Calculated properties

ωB97X-D3(BJ) predicts that gaseous SiHMe2Cl⁻ (doublet, anion of: chlorodimethylsilane) (remark: the ion is at best metastable) has a center-to-ligand Si-H separation of 1.553 angstrom, a center-to-ligand Si-C separation of 1.903 angstrom, an interatomic distance d(Si-Cl) of 2.654 angstrom, an angle C-Si-C of 107 °, a C-Si-Cl bond angle of 91 ° and a C-Si-H bond angle of 101 °.
ωB97X-D3(BJ) predicts that the encounter complex for gas-phase conversion of SiH3N(CH3)2 and AlI3 into SiH2IN(CH3)2 and AlHI2 by ligand exchange (spin-zero state) has a Si-H bond length (bond that breaks during the reaction) of 1.47 angstrom, a Mayer bond order for the silicon–hydrogen bond that undergoes cleavage in the reaction of 0.96, an Al-I bond length (bond that breaks during the reaction) of 2.48 angstrom, a Mayer bond order for the aluminum–iodine bond that undergoes cleavage in the reaction of 1.11, a distance between the Si and I atoms that become bonded in the reaction of 3.64 angstrom and a Mayer bond index of the Si-I bond that the reaction creates of 0.06.